When SnHfSiGeO<sub>7</sub> (#1) is calculated with HSE (remark: doubtful: it includes the strain energy of another functional's geometry), the enthalpy of mixing ΔH<sub>mix</sub> from the C2 end members SnHfGe<sub>2</sub>O<sub>7</sub> and SnHfSi<sub>2</sub>O<sub>7</sub> is 2.644 meV atom⁻¹.